Simulation summary

formula, space group, case, theory, remark, result
dissociation of AlBr3(CO) into AlBr2(CO) and Br in the gas phase, -, -, ωB97M-V//ωB97X-D3(BJ), not checked against measurements, bond dissociation energy at 0 K 4.27 eV
amorphous indium gallium zinc oxide with an atomic ratio of In:Ga:Zn = 1:1:2, -, "O atom (bonded to 1 In, 1 Ga and 2 Zn; 2.57 Å from the defect) at an O vacancy holding one H (charge -1; as H on metal; the missing O was bonded to 1 In, 1 Ga and 2 Zn; nearest metals Zn at 1.9 Å, Zn at 1.9 Å, In at 2.5 Å, Ga at 2.9 Å and In at 3.4 Å)", HSE06 on r2SCAN geometries, "such values missed their lab check; a learned potential made the glass; it may ionize in a larger cell; metals trap two of the electrons, and in HSE06 such forms are almost never as stable as charge +1; includes a lasting rearrangement of the glass", quadrupole coupling C_Q of ¹⁷O 2.58 MHz
aqueous-phase [Zr(OH)4(H2O)2], -, distorted octahedral singlet complex, B3LYP-D4/C-PCM with no outer waters, -, shortest bond length from Zr to hydroxide 2.015 Å; longest bond length from Zr to hydroxide 2.061 Å; shortest bond length from Zr to water 2.362 Å; longest bond length from Zr to water 2.386 Å
"tetragonal (P42/nmc) ZrO2 with Y on 12.5% of the cation sites and compensating vacancies on 3.12% of the O sites, with the dopants filling adjacent cation planes in turn, normal to the polar phase's b axis", -, "stress-free, Zr28Y4O62 cell", HSE06, "the same calculation in r2SCAN+rVV10 missed its lab check; the tetragonal cell is distorted, and is tetragonal only on average", mean static permittivity (at fixed strain) 28.9; lowest principal static permittivity (at fixed strain) 24.0; middle principal static permittivity (at fixed strain) 30.2; highest principal static permittivity (at fixed strain) 32.6
NiSi, Pnma, "antisite disorder, long-range order parameter 0.90, where 1 is ordered and 0 random", PBEsol, -, shortest distance from Ni to the nearest Ni 2.34 Å; shortest distance from Ni to the nearest Si 2.19 Å; shortest distance from Si to the nearest Si 2.36 Å
bare Ir(111), -, "Xe atom (bonded to Ir of the surface) of reacted XeF2 (split into Xe (on Ir) and 2 × F (on Ir)), coverage 0.98 per nm²", RPBE ΔSCF on r2SCAN+rVV10 geometries, not checked against measurements; other products may be lower, "core-level Xe 3d5/2 binding-energy shift (relative to Xe bonded to 2 F in gaseous XeF2, after adding the adsorbate-free surface's work function) -4.95 eV"
4H-silicon carbide, P6_3mc, "arsenic-for-carbon substitution, 4H polytype, C(h) site, q = +1, no phonon-carrier scattering, defect concentration 1×10²⁰ cm⁻³", r2SCAN + T-matrix and Boltzmann transport, this method missed its lab check on dopants that give free carriers; the defect's scattering is probably a little low, lattice thermal conductivity at 300 K (perpendicular to c) 194 W/(m K); lattice thermal conductivity at 300 K (along c) 171 W/(m K)
Sn-substituted anatase TiO2 (5 Sn on Ti sites per 8 formula units), -, "P2, one SQS, σij = 0, ideal anatase frame with a ≤ b", PBEsol on r2SCAN+rVV10 geometries, not checked against measurements, mean Born effective charge of O along a -2.41 e; mean Born effective charge of O along b -2.41 e; mean Born effective charge of O along c -2.28 e